Computed values

Compound, Symmetry, Case, Functional, Remark, Result
(110) AgZn2Ga surface, P4/mmm, slab thickness = 4.8 Å, DFT (r2SCAN), -, density of states N(E) averaged over approximately E_F ± 0.2 eV 0.269 states/eV per atom
(110) NiAu5In4 surface, C2/m, slab thickness = 11.8 Å, DFT (r2SCAN), -, density of states N(E) averaged over approximately E_F ± 0.2 eV 0.403 states/eV per atom
(110) RhNiAl2 surface, Fm-3m, slab thickness = 12.4 Å, HSE03+SOC, -, density of states N(E) averaged over approximately E_F ± 0.2 eV 0.400 states/eV per atom
La3IrPt2, C2/m, "(100) surface, 6.9 Å film", GAM, doubtful, density of states N(E) averaged over approximately E_F ± 0.2 eV 0.805 states/eV per atom
TaRuCoZn, F-43m, -, DFT (PBEsol), -, density of states N(E) averaged over approximately E_F ± 0.2 eV 0.163 states/eV per atom; ⟨v_F⟩ 3.622 10⁵ m/s; shear modulus (VRH average) 100.3 GPa; isotropic Young's modulus in the Voigt–Reuss–Hill (VRH) scheme 264.4 GPa; elastic constant C11 344.2 GPa; elastic constant C12 189.3 GPa
La2Rh2In, P4/mbm, "(100) surface, 7.6 Å film", r²SCAN+SOC, -, density of states N(E) averaged over approximately E_F ± 0.2 eV 0.436 states/eV per atom
(100) Y2GaSi2 surface, Immm, slab thickness = 4.0 Å, hybrid DFT (HSE06), -, density of states N(E) averaged over approximately E_F ± 0.2 eV 0.483 states/eV per atom
(100) SrAuZnSi2 surface, I-4m2, slab thickness = 8.5 Å, DFT (PBEsol), -, density of states N(E) averaged over approximately E_F ± 0.2 eV 0.358 states/eV per atom
(100) Sn2SbSe4 surface, Fdd2, slab thickness = 10.4 Å, rMS-RPBEl, -, density of states N(E) averaged over approximately E_F ± 0.2 eV 0.249 states/eV per atom
(11-20) Hf2TaC2N surface, P3m1, slab thickness = 8.0 Å, HSE12s, -, density of states N(E) averaged over approximately E_F ± 0.2 eV 0.306 states/eV per atom
Y2Ni2Sn, -, "(100)-oriented slab, ≈7-Å-thick layer, indices in the ordered crystal's lattice basis", BEEF-vdW, -, density of states N(E) averaged over approximately E_F ± 0.2 eV 0.734 states/eV per atom
Mn2ZnC, R-3m, -, DFT (PBEsol), -, density of states N(E) averaged over approximately E_F ± 0.2 eV 0.610 states/eV per atom; ⟨v_F⟩ 2.375 10⁵ m/s; spin polarization near the Fermi level 9.27 %; shear modulus (VRH average) 81.83 GPa; isotropic Young's modulus in the Voigt–Reuss–Hill (VRH) scheme 210.4 GPa; elastic constant C11 281.5 GPa
Ca2Au2Zn, P4/mbm, -, PBEsol+D3, -, density of states N(E) averaged over approximately E_F ± 0.2 eV 0.530 states/eV per atom
(100) TaWO4 surface, Pmn21, slab thickness = 6.9 Å, DFT-LDA, -, density of states N(E) averaged over approximately E_F ± 0.2 eV 0.172 states/eV per atom
HfTaS2Se2, C2/m, "sheet, 2 layers", MS0, -, density of states N(E) averaged over approximately E_F ± 0.2 eV 0.382 states/eV per atom
(10-11) Ti4C surface, R-3m, slab thickness = 10.3 Å, MS1, -, density of states N(E) averaged over approximately E_F ± 0.2 eV 0.965 states/eV per atom
NiSe, P63/m, "(0001) surface, 7.5 Å film", DFT (r2SCAN), -, density of states N(E) averaged over approximately E_F ± 0.2 eV 0.757 states/eV per atom
Cu5Zn2Al, I4/mmm, "(100) surface, 5.6 Å film", DFT (r2SCAN), doubtful, density of states N(E) averaged over approximately E_F ± 0.2 eV 0.283 states/eV per atom
(10-10) SrAu6Si surface, R-3m, slab thickness = 7.7 Å, DFT (PBEsol), -, density of states N(E) averaged over approximately E_F ± 0.2 eV 0.321 states/eV per atom
Ti3TaW4, Cmm2, -, OFR2, -, density of states N(E) averaged over approximately E_F ± 0.2 eV 1.192 states/eV per atom
Pt2B, P63/mmc, -, DFT (r2SCAN), -, density of states N(E) averaged over approximately E_F ± 0.2 eV 0.537 states/eV per atom
(100) NbRhNi surface, Amm2, slab thickness = 17.3 Å, DFT-LDA, -, density of states N(E) averaged over approximately E_F ± 0.2 eV 0.697 states/eV per atom
(110) ordered Sr0.5Ca1.5Zn surface, P4mm, slab thickness = 10.5 Å, optPBE-vdW, doubtful, density of states N(E) averaged over approximately E_F ± 0.2 eV 1.041 states/eV per atom
(010) Y2Cu2Ga surface, C2/c, slab thickness = 5.4 Å, DFT-LDA, -, density of states N(E) averaged over approximately E_F ± 0.2 eV 0.968 states/eV per atom
(001) Pt2Au2Cu3 surface, P-1, slab thickness = 12.3 Å, DFT (PBEsol), -, density of states N(E) averaged over approximately E_F ± 0.2 eV 0.475 states/eV per atom
YHg3, P63/mmc, -, DFT (r2SCAN), -, density of states N(E) averaged over approximately E_F ± 0.2 eV 0.463 states/eV per atom
LaTi2Ga4, I4/mmm, -, vdW-DF3-opt2, -, density of states N(E) averaged over approximately E_F ± 0.2 eV 0.878 states/eV per atom
(001) Mn5Ga6 surface, Immm, slab thickness = 5.9 Å, HSE12, -, density of states N(E) averaged over approximately E_F ± 0.2 eV 0.312 states/eV per atom; highest spin magnetic moment among all atomic sites 4.322 Bohr magnetons
GeTe, P3m1, -, rVV10, -, density of states N(E) averaged over approximately E_F ± 0.2 eV 0.112 states/eV per atom
Ca2Cu2Ga, C2/c, -, DFT (PBEsol), -, density of states N(E) averaged over approximately E_F ± 0.2 eV 0.590 states/eV per atom; shear modulus (VRH average) 23.88 GPa; isotropic Young's modulus in the Voigt–Reuss–Hill (VRH) scheme 62.64 GPa; Poisson's ratio (Hill) 0.311; isotropic aggregate V_P 4.346 km/s; S-wave velocity of the polycrystalline material 2.275 km/s
(100) SrLa2Sn2 surface, P4/mbm, slab thickness = 4.5 Å, DFT (r2SCAN), -, density of states N(E) averaged over approximately E_F ± 0.2 eV 1.002 states/eV per atom
(001) HfZr5In6 surface, Immm, slab thickness = 13.2 Å, DFT (PBEsol), -, density of states N(E) averaged over approximately E_F ± 0.2 eV 0.759 states/eV per atom